Simulation summary

## 1T-MoS2 in P-3m1, at 2 GPa
PBEsol+DMFT results
largest lasting moment of a d shell in the paramagnet: 0.081 μB
largest instantaneous moment of a d shell: 1.764 μB
mass enhancement of the quasiparticles: 1.092